First-principles data

With DFT-PBEsol, we obtain for InHgCuTe₃ [P1] a V/N of 31.1 Å3/atom.
Calculations on AuLaS₂ [Pnnm] with DFT-PBEsol yield an E_form of -1.39 eV/atom.
With rSCAN, we obtain for AuAgCo₄Hf₂ [I4/mmm] (remark: doubtful: it includes the strain energy of another functional's geometry) an E_form of -0.11 eV/atom.
With DFT-HSE06, we obtain for SnGe₂ [P3̄m1] (-0.5% biaxial strain in the (0001) plane) a V/N of 26.6 Å3/atom.